Calculated properties

Crystal; Symmetry; Functional; Magnetic moment [μB/atom]
Co4 Sn1 Zr3; I4/mmm, #139; r2SCAN; 0.50